First-principles data

According to PBE, HfNi₂Si₂ (100) (space group I4/mmm) (slab thickness = 7.5 Å) has a surface energy γ of 2.23 J/m2. At the CHGNet 0.3.0 (machine-learned potential) level, the (100) surface of FeB-type TiSi (space group Pnma) (9.7 Å film) shows a surface energy γ of 1.57 J/m2. According to PET-MAD-S 1.6 (machine-learned potential), the (110) surface of zinc-blende AlAs (space group F-43m) (22.3 Å film) has a surface energy γ of 0.83 J/m2. At the revTPSS level, trigonal tellurium (0001) (space group P3₁21) (slab thickness = 10.0 Å) shows a surface energy γ of 0.41 J/m2.